First-principles data

PBEsol+U gives Zn3Zr2TiN6 (P31m) (remark: doubtful: it includes the strain energy of another functional's geometry) an energy of mixing from ZnZrN2 and ZnTiN2 in the P3m1 structure of 9.271 meV/atom.

EAM (force field) gives orthorhombic Fe₂Pd₄CuPt (Cmmm, #65) (at 8 GPa) (remark: without LO-TO splitting) a top optical phonon of 264 cm⁻¹.

QSGW predicts that tetragonal MgAl₂Se₄ (I-42m, #121) (+1.5% biaxial strain parallel to (001)) has a calculated band gap of 4.01 eV.

PBEsol gives AgCu4Al3 (P3m1) a volume of 13.7 Å³ per atom.

LAK gives epsilon-Ag3Sn (Pmmn) (-2% biaxial strain in the (001) plane) a density of states within about 0.2 eV of the Fermi level of 0.266 states/eV per atom.

HSE06 predicts that orthorhombic Cs₂PdS₂ (Immm, #71) has a calculated smallest direct gap of 2.634 eV and a hole mass (harmonic mean over directions) of 1.243 m_e.

optB88-vdW gives monoclinic barium digermanate (BaGe₂O₅) (C2/c, #15) (remark: doubtful) a hole mass (harmonic mean over directions) of 2.933 m_e.

PET-MAD-S 1.6 (machine-learned potential) predicts that SrMgPt2Sn (I-4m2) has a bulk modulus of 83 GPa.